Simulation summary

amorphous In-Ga-Zn oxide (In:Ga:Zn = 3:1:2), O atom (neighbours Zn at 1.89 Å (which has 4 O), Zn at 1.91 Å (5 O), In at 2.10 Å (6 O); 3.59 Å from the defect) at an O vacancy holding one H (charge -1; as H on metal; the missing O was bonded to 3 In and 1 Zn; nearest metals In at 1.7 Å, In at 2.1 Å, In at 2.5 Å, In at 2.7 Å and Zn at 3.7 Å) / LAK on r²SCAN geometries (remark: such values missed their lab check; a learned potential made the glass; it may ionize in a larger cell; metals trap two of the electrons, and in HSE06 such forms are almost never as stable as charge +1) / quadrupole coupling C_Q of ¹⁷O: 3.29 MHz / field-gradient asymmetry η: 0.51
methylated a-SiO$_2$ (SiOCH model) with 2.8 Si-CH$_3$ and 1.4 OH per nm², hexanethiol adsorbed, supercell area of 1.45 nm² / transition-state theory on rev-vdW-DF2//r²SCAN+rVV10 (remark: not checked against measurements; one patch of a glass that a learned potential made; the slab may have a lower form) / Arrhenius activation energy of molecular desorption (250 °C): 0.70 eV / log10 of the rate constant of molecular desorption in s⁻¹ (150 °C): 9.3 / log10 of the rate constant of molecular desorption in s⁻¹ (250 °C): 11.0 / log10 of the rate constant of molecular desorption in s⁻¹ (350 °C): 12.0 / log10 of the rate constant of molecular desorption in s⁻¹ (450 °C): 12.8
bare Cu(111), tetrakis(dimethylamido)titanium adsorbed, 0.88 nm² cell / transition-state theory on r²SCAN+rVV10 (remark: crowded by its periodic images) / Arrhenius activation energy of molecular desorption (250 °C): 1.44 eV / log10 of the prefactor of molecular desorption in s⁻¹ (250 °C): 21.6 / log10 of the rate constant of molecular desorption in s⁻¹ (150 °C): 4.4 / log10 of the rate constant of molecular desorption in s⁻¹ (250 °C): 7.7 / log10 of the rate constant of molecular desorption in s⁻¹ (350 °C): 9.9 / log10 of the rate constant of molecular desorption in s⁻¹ (450 °C): 11.5
intact O$_2$ molecule in the interstitial space of amorphous In–Ga–Zn oxide (In/Ga/Zn = 1/4/1), next to a cavity, relaxed structure at charge 0: triplet O$_2$ bound to Zn through one O at 2.44 Å, second O not metal-bound, E$_F$ at CBM, vs. O$_2$(g) / HSE06 (relaxed in HSE06) (remark: a learned potential made the glass; not checked against measurements, and a related check on crystals missed; without dispersion; one site in one model) / formation energy (charge 0): 1.61 eV / formation energy (charge -1): 0.91 eV / formation energy (charge -2): -0.36 eV